DFT results

* an O vacancy near the interface of amorphous SiO2 on amorphous InGaZnO4 (model 2), 1.8 Å into the amorphous SiO2 from interface 2, total charge 0, reaction: the O vacancy + H2 → 2 H on its cations: r2SCAN meta-GGA (remark: one path at one site in one model; not checked against measurements) Ea,fwd 1.70 eV, barrier height for the reverse reaction 1.94 eV, total-energy change from initial to final state -0.24 eV
* elementary step MoCl2* + H* → MoCl* + HCl* on Mo(321): harmonic transition-state theory on RPBE//rev-vdW-DF2 (remark: the barrier may be far too high, as the path may not begin at the reactant's lowest pose; probably too high; only an estimate, as no saddle converged) log10 of the forward reaction rate per site in s⁻¹ at unit coverages and 200 °C -10.7, log10 of the forward reaction rate per site in s⁻¹ at unit coverages and 300 °C -6.3, log10 of the forward reaction rate per site in s⁻¹ at unit coverages and 400 °C -3.1, log10 kb (s⁻¹ per site, unit coverages) at 300 °C 13.1
* CH3-terminated amorphous SiO2 (4.1 Si-CH3 nm⁻²), C atom (in C4F5; bonded to F and 2 C) of reacted hexafluorobutadiene (split into C5H3F5 (with CH3 from the slab, with no bond to the surface) and F (on Si)), coverage 0.69 per nm²: HSE06 ΔSCF on r2SCAN+rVV10 geometries (remark: not checked against measurements; one small patch, and a learned potential made the glass; other products may be lower) core-level C 1s binding-energy shift (relative to C bonded to 2 C and F in gaseous C4F6) -0.48 eV
* amorphous-phase InGaZnO4, hydroxyl's O at interstitial H (charge +1): r2SCAN with half a core hole (remark: such values missed their lab check; a learned potential made the glass; some sites aren't minima in HSE06; some sites include a lasting rearrangement of the glass) photon energy at which the O K-edge absorption cross-section rises to 0.25 Mb (mean of 61 sites, 1 eV broadening, calibrated on the experimental ZnO peak) 533.69 eV, lowest site-resolved O K-edge NEXAFS onset (61 sites, threshold of 0.25 Mb, spectra broadened by 1 eV and calibrated to the experimental peak of ZnO) 532.25 eV, onset energy E_onset of the O K absorption edge at 0.25 Mb (largest of 61 site values, 1 eV broadening, calibrated against the measured ZnO peak) 534.78 eV, 1σ spread in the O K-edge onset energy across 61 sites 0.48 eV, average O K-edge XAS onset for the 4 atoms with 1 Ga and 1 Zn nearest neighbors (σ_abs = 0.25 Mb, 1 eV broadening, calibrated against the measured peak of ZnO) 533.87 eV, average O K-edge XAS onset for the 7 atoms with 1 Ga and 2 Zn nearest neighbors (σ_abs = 0.25 Mb, 1 eV broadening, calibrated against the measured peak of ZnO) 534.21 eV
* W (110), bare, reaction AlMe2(OiPr) → AlC4H10O* + CH3* (AlMe2(OiPr) = isopropoxodimethylaluminium), 1.13 nm² cell, gas at 10 Pa: transition-state theory on optB88-vdW//r2SCAN+rVV10 (remark: r2SCAN+rVV10 missed its lab check on sticking probabilities; an unconfirmed saddle; the product can fall back, so it assumes a further step that takes 1 s; with estimated vibrations) log10(r_net / s⁻¹) per site at 150 °C, competing reactions neglected 3.7, log10(r_net / s⁻¹) per site at 250 °C, competing reactions neglected 3.0, log10(r_net / s⁻¹) per site at 350 °C, competing reactions neglected 2.6, log10(r_net / s⁻¹) per site at 450 °C, competing reactions neglected 2.2
* amorphous phase of In-Ga-Zn-O with 1:1:2 cation stoichiometry, In atom (bonded to 4 O and 1 H; to 5 O without the defect; 2.30 Å from the defect) at an O vacancy holding one H (charge +1; as H on metal; the missing O was bonded to 2 In and 2 Zn; nearest metals Zn at 1.8 Å, In at 2.1 Å, In at 2.3 Å, Zn at 2.5 Å and In at 3.1 Å): LAK on r2SCAN geometries (remark: such values missed their lab check, which had only other elements; a learned potential made the glass) ¹¹⁵In C_Q -274 MHz
* Si-terminated IrSi(011) with one Ir atom 0.8 Å below the surface replaced by As, axes b < a < c, As relaxes off the site: r2SCAN+rVV10 on rescaled rev-vdW-DF2 geometries (remark: the same calculation in rev-vdW-DF2 missed its lab check on pure metals; metastable, as the impurity lies lower away from the site; reference state: a whole plane shifted sideways, so it may depend on the slab's size) energy of segregation from the corresponding site 3.5 Å deep to this site (negative if favorable) -1.46 eV
* 4H-SiC (P63mc) with Ga on 1.56% of the C sites (7.6×10²⁰ cm⁻³), periodic array of neutral dopants, site beside 4 Si (hexagonal), at the undoped r2SCAN lattice, site symmetry 3m, no spin-orbit coupling: LAK on r2SCAN geometries (remark: not checked against measurements; another form is close in energy, and other methods may prefer it) mag. moment/dopant 1 μ_B, Ga magnetic moment 0.26 μ_B, magnetic moment on the neighbours of Ga 0.17 μ_B
* amorphous In2O3, In atom (neighbours O at 2.11, 2.13, 2.16 and 2.22 Å; H at 1.83 Å; nearest metal In at 3.19 Å; 1.83 Å from the defect) at interstitial H (charge -1; as H on metal; nearest metals In at 1.8 Å, In at 2.2 Å, In at 2.8 Å, In at 3.4 Å and In at 3.5 Å): HSE06 on r2SCAN geometries (remark: such values missed their lab check, which had only other elements; a learned potential made the glass; usually not the lowest form at this charge) ¹¹⁵In C_Q -131 MHz, EFG tensor asymmetry 0.51
* freestanding ZrO2 membrane with (111) faces and 5 cation layers, derived from the monoclinic P21/c polymorph, with 1 HCl taken up on each face per 49 Å² cell: one-shot HSE06 on r2SCAN+rVV10 orbitals and geometries (remark: not checked against measurements; sensitive to the arrangement of H; the k-mesh can miss a band edge) depth of the bulk conduction band minimum below the mean vacuum level of the two faces 3.49 eV
* vacuum-separated HfO2 (001) slab containing 2 cation planes and constructed from the non-centrosymmetric orthorhombic structure (space group Pca2_1), polar axis c, with 1 × (OH⁻ added on the positive face and H⁺ added on the negative face) per 26 Å² cell: one-shot HSE06 on r2SCAN+rVV10 orbitals and geometries (remark: not checked against measurements; rough, as the bare film leaves this phase) formation energy per pair of surface charges from the clean film and H2O (negative when energetically favoured) -0.349 eV
* [ReO3Cl(H2O)2] = [ReO3Cl(OH)(H2O)]⁻ + H⁺ in aqueous solution: r2SCAN-D4/SMD//B3LYP-D4 with no outer waters and a literature proton hydration energy (remark: the same calculation in ωB97M-V/SMD missed its lab check; the method's mean absolute error on like measurements is 4.0 log units) acid dissociation constant (pKa) at 25 °C -0.7